Simulation summary

threefold-coordinated Si atom with one dangling bond and three Si neighbours, near the interface between HfO2 and Si(001), 0.7 Å into the Si from interface 2, the lower (001) face of Si against HfO2, total charge 0, reaction: Si• + H2S → Si-SH + H
functional: RPBE
remark: one path at one site in one model; a route with other bond changes is lower; the released atom ends up bonded, not free; the reactants have a lower arrangement; not checked against measurements
forward activation energy: 0.17 eV

a Si dangling bond (backed by three Si) near the interface of HfSiO4 on Si(001), 0.6 Å into the Si from interface 1, the upper (001) face of Si against HfSiO4, total charge 0, reaction: Si-H + H′2 → Si-H′ + HH′
functional: r²SCAN
remark: one path at one site in one model; the same calculation in HSE06 missed its lab check
forward activation energy: 1.60 eV
barrier height for the reverse reaction: 1.60 eV
energy difference between final and initial states, E_f − Ei: 0.00 eV

Si dangling bond back-bonded to three O atoms near the Si(001)/SiO2 interface, model 3, 3.6 Å into the amorphous SiO2 from interface 2, total charge 0, reaction: Si-H + H2O → Si-OH + H2
functional: HSE
remark: one path at one site in one model; an end point may not be fully relaxed; not checked against measurements
forward activation energy: 1.55 eV
barrier height for the reverse reaction: 2.17 eV
energy difference between final and initial states, E_f − Ei: -0.61 eV

a Si dangling bond (backed by three Si) near the interface of SiO2 on Si0.75Ge0.25(001) strained to Si, 0.8 Å into the Si0.75Ge0.25 from interface 2, total charge 0, reaction: Si-F → bare Si + F in a nearby bond
functional: HSE
remark: one path at one site in one model; the bonds that change differ from those named; not checked against measurements
forward activation energy: 2.56 eV

dangling bond on an As atom bonded to one Al, one Ga and one In, near the interface of Al2O3 with As-terminated In0.5Ga0.5As(001), 1.1 Å into the In0.5Ga0.5As from interface 1, the upper As-terminated (001) face of In0.5Ga0.5As against Al2O3, total charge 0, reaction: As-H + H′2 → As-H′ + HH′
functional: r²SCAN
remark: one path at one site in one model; an end point may not be fully relaxed; more than one step, with one saddle converged; not checked against measurements
forward activation energy: 0.72 eV

In dangling bond (backed by two As and two O) near the Al2O3/In-terminated InAs(001) interface, 1.0 Å into the InAs from interface 1, the upper cation-terminated (001) face of InAs against Al2O3, total charge +1, reaction: In-H + H on an anion → bare In + H2
functional: HISS
remark: one path at one site in one model; may include a change elsewhere in the stack; the reactants have a lower arrangement; not checked against measurements
forward activation energy: 0.02 eV
energy difference between final and initial states, E_f − Ei: -0.82 eV

C dangling bond back-bonded to three Si atoms near the interface of SiO2 on the polar faces of 4H-SiC (model 2), 0.8 Å into the 4H-SiC from interface 2, the C face, (000-1), of 4H-SiC against SiO2, total charge 0, reaction: C• + H2 → C-H + H
functional: HSE
remark: one path at one site in one model; the start is hardly a minimum; this method missed its lab check
forward activation energy: 0.03 eV
energy difference between final and initial states, E_f − Ei: -0.25 eV

a regular Si-O bond near the interface of amorphous HfO2 on amorphous SiO2, 1.3 Å into the amorphous SiO2 from interface 1, total charge 0, reaction: among the atoms of Si-O + NH3, a step that breaks Hf-O, Hf-O, Si-O, Si-N and N-H and forms Si-N and O-H
functional: RPBE
remark: one path at one site in one model; a more direct path may be much lower; may include a change elsewhere in the stack; not checked against measurements
forward activation energy: 1.48 eV
barrier height for the reverse reaction: 1.06 eV

near-interface Si dangling bond (back bonds: 2 N, 1 O) in Si4O5N2 on Si(001), 1.9 Å into the amorphous Si4O5N2 from interface 1, total charge 0, reaction: Si• + H2S → Si-SH + H
functional: HSE
remark: one path at one site in one model; not checked against measurements
forward activation energy: 0.64 eV
barrier height for the reverse reaction: 0.03 eV
energy difference between final and initial states, E_f − Ei: 0.61 eV

unsaturated bond on a Si atom bonded to three N atoms, close to the interface of Si3N4 on the polar faces of Al0.25Ga0.75N, 1.0 Å into the amorphous Si3N4 from interface 2, the N face, (000-1), of Al0.25Ga0.75N against Si3N4, total charge 0, reaction: Si-H + H2O → Si-OH + H2
functional: HSE
remark: one path at one site in one model; not checked against measurements
forward activation energy: 1.77 eV
barrier height for the reverse reaction: 1.45 eV
energy difference between final and initial states, E_f − Ei: 0.32 eV